DFT results

4-layer stack of WSi2N4 in AbBcBbA CaAbAaC AbBcBbA BcCaCcB stacking, sites lettered from the bottom, anions in capitals by HSE06 on r2SCAN+rVV10 geometries (remark: not checked against measurements) -> valence band maximum at the Γ point with respect to the top-surface vacuum level -5.274 eV, layer-resolved VBM weight (layer 1, numbered bottom to top) 6 %, layer-resolved VBM weight (layer 2, numbered bottom to top) 87 %, layer-resolved VBM weight (layer 3, numbered bottom to top) 7 %, layer-resolved VBM weight (layer 4, numbered bottom to top) 0.00 %, E_CBM(K) − E_vac (top side) -2.825 eV
clean GaAs(110) surface, reaction Te (adatom) + As (top layer) → Te (top layer) + As (adatom) (an adatom's exchange into the top layer), 1.35 nm² cell by transition-state theory on rev-vdW-DF2//r2SCAN+rVV10 (remark: not checked against measurements) -> decadic logarithm of the kinetic constant for passing over the barrier, k in s⁻¹, at 400 °C 7.3, decadic logarithm of the kinetic constant for passing over the barrier, k in s⁻¹, at 550 °C 8.3, decadic logarithm of the kinetic constant for passing over the barrier, k in s⁻¹, at 700 °C 9.0
Si(100)-(2×1), with one OH and one H on each dimer, and every OH on the same side of the row, gain peak (mostly the Si-H stretch of SiH bonded to three Si) in the infrared difference spectrum (after less before, reacting groups only, field normal to the surface, 20 cm-1 line width) of the step O-H* + O-HfCl3* → (O)2HfCl2* + HCl (earlier: HfCl4 binds at O-H and loses Cl as HCl), 1.2 nm² cell by r2SCAN+rVV10 (remark: not checked against measurements; the product may have lower forms) -> per-cell gain in infrared absorption intensity, given as that of one equally tall line 12 km/mol
adsorbate-free Rh(111) surface, ordered monolayer of the phosphonic acid C18H39O3P (R-PO(OH)2 → RPO3* + H2, R = octadecyl) by r2SCAN+rVV10 on rev-vdW-DF2 geometries (remark: not checked against measurements; a small difference, which magnifies errors) -> energy change per molecule added on taking the packing density from 3.22 to 4.02 per nm² (negative if energy is released) -2.8 eV, energy change per molecule added on taking the packing density from 4.02 to 4.60 per nm² (negative if energy is released) -2.1 eV
substitutional nitrogen (N_O) with additional hydrogen near the a-Al2O3/a-In3GaZn2O8 heterointerface, 2.4 Å into the amorphous In3GaZn2O8 from interface 1 by DFT (r2SCAN) (remark: one site in one model; a metastable level in HSE06; the glass itself may hold the carrier; includes a wider rearrangement of the stack; the same calculation in HSE06 missed its lab check) -> defect level (+3/+2) above EV of a-In3GaZn2O8 0.87 eV
hydroxylated (101) face of α-cristobalite SiO2 with 4.9 OH nm⁻² present as single silanols, band of the O-H stretch of weakly hydrogen-bonded OH bonded to Si (the higher in wavenumber of 2 such; 2 modes per cell) at the reacting site after the step O-SiMe3* + AlCl3 → O-AlCl2* + SiMe3Cl (earlier: SiMe3(NMe2) binds at O-H and loses NMe2 as HNMe2), 1.6 nm² cell by DFT-PBEsol (remark: not checked against measurements; the product may have lower forms) -> integrated IR absorption intensity per cell, polarised along the surface normal 9.1 km/mol
monoclinic HfO2, complex of La on the Hf site and Lu on the Hf site, charge -1, spin 1/2, about C1 symmetry, nucleus: La with 7 O at 2.24 to 2.45 Å, part of the defect, 2.3 Å from the atom with the most spin by DD-PBE0 on HSE06 geometries (remark: this charge is never the stable one) -> atomic spin population (Voronoi partitioning) 0.033 electrons
uncovered (111) face of In2O3 in its bixbyite form, surface In atom (bonded to 4 O, and to F of the adsorbate; 0.8 Å below the adsorbate-free surface's top heavy atom; one of 2 alike) beside reacted NF3 (split into NO (with O from the slab, on O) and 3 × F (on In)), coverage 0.56 per nm² by PBEsol ΔSCF on r2SCAN+rVV10 geometries (remark: its lab check passed, but had no case like this; its calibration, in a metal, may not carry over; other products may be lower) -> EB(In 3d5/2) (adsorbate-free surface E_vac = 0, calibrated to one experimental line) 449.66 eV
Si–Si bond cleavage by water in the Si cluster model SiF3-Si(OH)3 in the aqueous phase, 3 further explicit waters, in pure water, associative path by r2SCAN-D4/SMD//B3LYP-D4 (remark: this method missed its lab check; the change with temperature is unreliable) -> log10(k_Eyring/s⁻¹) per bond at 80 °C in pure water -1.3, log10(k_Eyring/s⁻¹) per bond at 160 °C in pure water -0.4
BAs [F-43m], C_As at the B core of the 30° Shockley partial dislocation, Burgers vector 1/6⟨112⟩, line along ⟨110⟩, glide plane (111), core structure: glide set, with its core atoms paired along the line, one defect per 13.5 Å of line by HSE06 on r2SCAN geometries (remark: not checked against measurements) -> most stable charge state at the dislocation core with the Fermi level at mid-gap -1 e, ground-state charge of the defect in bulk material away from the dislocation, EF at the middle of the band gap -1 e
Ga-vacancy defect near the interface of a pseudomorphically strained Al0.5Ga0.5N epilayer on GaN(0001), 4.2 Å into the GaN from interface 2, the N face, (000-1), of GaN against Al0.5Ga0.5N, at a site bonded to 4 N by TASK (remark: one site in one model; shallow levels aren't counted; the defect moves or rebonds away from this site) -> equilibrium trap charge state with the Fermi level at Ev of GaN 3 e, charge state with the lowest formation energy for EF at the CBM of GaN -3 e
•Si≡N3 defect near the Si3N4/GaN(1-100) interface, 4.5 Å into the amorphous Si3N4 from interface 1, total charge 0, reaction: Si• + H2 → Si-H + H by HSE06 + transition-state theory with a kT/h prefactor (remark: one path at one site in one model; the released atom ends up bonded, not free; not checked against measurements) -> log₁₀ of the forward reaction rate (s⁻¹) including zero-point energy at 125 °C 8.8, log₁₀ of the forward reaction rate (s⁻¹) including zero-point energy at 400 °C 10.7